DFT results

Crystal	System	Functional	Remark	Energy change on reactive adsorption of the gas-phase molecule (negative if exothermic) [eV]
HBr adsorbed on GaN(0001) with 3/4 ML F (three F per four top Ga atoms)	coverage 0.95 per nm², reacted: split into Br (on Ga) and H (on F), 1 Br-H bond opened	HSE06-D3//r2SCAN+rVV10	not checked against measurements; the slab has an unscreened polarization field	-1.94
Hf(NMe2)4 adsorbed on bare rutile GeO2(110)	coverage 0.93 per nm², reacted: split into HfC6H18N3 (on Ge and O) and C2H6N (on Ge), 1 Hf-N bond opened	HSE06-D3//r2SCAN+rVV10	not checked against measurements; depends on the slab's thickness; other products may be lower	-4.60
trisilylamine adsorbed on bare bixbyite Y2O3(111)	coverage 0.52 per nm², reacted: split into Si2NH6 (on Y) and SiH3 (on O), 1 Si-N bond opened	r2SCAN+rVV10	not checked against measurements; other products may be lower	-2.72
SiH2I2 on Si0.5Ge0.5(100) whose Si–Ge dimers carry OH on Si and H on Ge, alternating sides along the row	coverage 0.82 per nm², reacted: split into SiH2I (on Ge) and I (on Si), 1 I-Si bond opened	r2SCAN+rVV10	not checked against measurements; one random arrangement of the alloy; other products may be lower	-0.73
adsorbed SF4 on a bare monoclinic HfO2 (-111) surface	coverage 0.76 per nm², reacted: split into SF3 (on Hf and O) and F (on Hf), 1 S-F bond opened	RPBE-D3//r2SCAN+rVV10	not checked against measurements; other products may be lower	-2.17
HNMe2 adsorbed on α-quartz SiO2(10-10) with 7.6 vicinal silanols per nm²	coverage 0.76 per nm², reacted: C2H8N (with H from the surface, unbound)	HSE06-D3//r2SCAN+rVV10	the same calculation in r2SCAN+rVV10 missed its lab check; other products may be lower	-1.00
SiMe3Cl adsorbed on hydroxylated monoclinic ZrO2(001), with 7.5 bridging OH per nm²	coverage 0.93 per nm², reacted: split into SiC3H9 (on O) and Cl (on Zr), 1 Si-Cl bond opened	r2SCAN+rVV10	not checked against measurements; other products may be lower	-1.33
F2 on clean AlN(10-10)	coverage 1.08 per nm², reacted: split into 2 × F (on Al), 1 F-F bond opened	rev-vdW-DF2//r2SCAN+rVV10	not checked against measurements	-6.65
EtOH adsorbed on bare Nb(110)	coverage 0.81 per nm², reacted: split into C2H5O (on Nb) and H (on Nb), 1 O-H bond opened	vdW-DF2	the same calculation in r2SCAN+rVV10 missed its lab check; other products may be lower	-3.03
SiH2(NEt2)2 adsorbed on bare rutile SnO2(110)	coverage 0.58 per nm², reacted: its Si on 1 O, rearranged, and in the adsorbate 1 Si-H bond opened and 1 N-H bond formed	r2SCAN+rVV10	not checked against measurements; electrons probably enter the slab's conduction band, so it's sensitive to the cell and method; depends on the slab's thickness; other products may be lower	-4.42
WCl5 adsorbed on bare Ta(110)	coverage 0.81 per nm², reacted: split into WCl (on Ta) and 4 × Cl (on Ta), 4 W-Cl bonds opened	rev-vdW-DF2	the same calculation in r2SCAN+rVV10 missed its lab check; other products may be lower	-9.11
SiH3(NMe2) adsorbed on bare β-Si3N4(10-10)	coverage 0.76 per nm², reacted: split into SiC2H8N (on N) and H (on Si), 1 Si-H bond opened	HSE06-D3//r2SCAN+rVV10	not checked against measurements; other products may be lower	-4.50
SiH3(NMe2) adsorbed on bare Si(111), with adatoms and rest atoms (2×2)	coverage 0.65 per nm², reacted: split into SiH3 (on Si) and C2H6N (on Si), 1 Si-N bond opened	r2SCAN+rVV10	this method missed its lab check; other products may be lower	-2.11
H2O2 adsorbed on bare Ni(111)	coverage 1.20 per nm², reacted: split into 2 × OH (on Ni), 1 O-O bond opened	vdW-DF2	the same calculation in r2SCAN+rVV10 missed its lab check; other products may be lower	-3.94
ClF3 adsorption on OH- and H-covered Ge(100)-2×1, one OH and one H per dimer, all OH on the same side of the row	coverage 0.78 per nm², reacted: split into FCl (unbound) and 2 × F (on Ge), 2 Cl-F bonds opened	r2SCAN+rVV10	not checked against measurements; other products may be lower	-5.19
BCl3 adsorbed on bare 4H-SiC(11-20)	coverage 0.93 per nm², reacted: split into BCl2 (on C and Si) and Cl (on Si), 1 B-Cl bond opened	RPBE-D3//r2SCAN+rVV10	the same calculation in r2SCAN+rVV10 missed its lab check; other products may be lower	-3.09
N2O adsorbed on bare Cu(100)	coverage 0.99 per nm², reacted: split into N2 (on Cu) and O (on Cu), 1 N-O bond opened	rev-vdW-DF2	the same calculation in r2SCAN+rVV10 missed its lab check; other products may be lower	-2.52
acetic acid adsorbed on bare amorphous Al2O3	coverage 0.90 per nm², reacted: split into C2H3O2 (on Al) and H (on O), 1 O-H bond opened	r2SCAN+rVV10	not checked against measurements; one small patch, and a learned potential made the glass; other products may be lower	-2.47
InMe3 adsorbed on bare tetragonal W2N(001), of the β-Mo2N type	coverage 0.68 per nm², reacted: split into InCH3 (on W) and 2 × CH3 (on W), 2 In-C bonds opened	rev-vdW-DF2	the same calculation in r2SCAN+rVV10 missed its lab check; the surface is metastable, as it has a lower form	-3.61
SiHCl3 on an otherwise clean Al(111) surface	coverage 0.91 per nm², reacted: split into SiHCl2 (on Al) and Cl (on Al), 1 Si-Cl bond opened	vdW-DF2	the same calculation in r2SCAN+rVV10 missed its lab check; other products may be lower	-1.07
CF2 adsorbed on Co(0001), with a full layer of H in fcc hollows	coverage 1.19 per nm², reacted: CHF2 (with H from the surface, on Co)	r2SCAN+rVV10	not checked against measurements; other products may be lower	-1.77
XeF2 on clean MgO(100)	coverage 0.71 per nm², reacted: split into Xe (unbound) and 2 × F (on Mg), 2 Xe-F bonds opened	r2SCAN+rVV10	not checked against measurements; other products may be lower	-1.22
InMe3 adsorbed on bare InAs(110)	coverage 0.64 per nm², reacted: split into InC2H6 (on As) and CH3 (on In), 1 In-C bond opened	RPBE-D3//r2SCAN+rVV10	the same calculation in r2SCAN+rVV10 missed its lab check; other products may be lower	-1.18
SF6 on clean GaAs(110)	coverage 0.74 per nm², reacted: split into SF3 (unbound) and 3 × F (on Ga), 3 S-F bonds opened	rev-vdW-DF2//r2SCAN+rVV10	the same calculation in r2SCAN+rVV10 missed its lab check; other products may be lower	-2.91